In experiments on unstrained BaZrO3 (Pm-3m), the density is 6.26 g/cm³ (pycnometry). According to GGA-PBEsol, BaZrO₃ (I4/mcm) (-1.5% biaxial strain in the (001) plane) has a unit-cell edge length a of 5.809 Å, a c lattice constant of 8.459 Å, a density ρ of 6.435 g/cm3, a mean nearest-neighbour (NN) spacing of 2.219 Å, a smallest first-neighbour distance of zirconium of 2.073 Å and a distance from zirconium to the furthest atom in its first coordination sphere of 2.115 Å.
At the r²SCAN level, Ca₂MgS₃ (P3̄m1) shows a unit-cell edge length a of 3.914 Å, a c lattice constant of 9.596 Å, a density ρ of 2.617 g/cm3 and a mean nearest-neighbour (NN) spacing of 2.744 Å.
According to r²SCAN, TaPt₈ (I4/mmm) has a unit-cell edge length a of 8.404 Å, a c lattice constant of 3.929 Å, a density ρ of 20.85 g/cm3, a mean nearest-neighbour (NN) spacing of 2.748 Å, a smallest first-neighbour distance of platinum of 2.725 Å and a distance from platinum to the furthest atom in its first coordination sphere of 2.868 Å.
At the r2SCAN+rVV10 level, ScGeSe3 (Cmc21) shows a unit-cell edge length a of 3.777 Å, a lattice parameter b of 18.91 Å, a c lattice constant of 6.701 Å, a density ρ of 4.919 g/cm3, a mean nearest-neighbour (NN) spacing of 2.563 Å and a smallest first-neighbour distance of selenium of 2.478 Å.